Calculations on monoclinic Ba2SrMg2Bi4 in C2/m, No. 12 with PET-OMAD-S (machine-learned potential) yield a ΔHf of -0.77 eV atom⁻¹.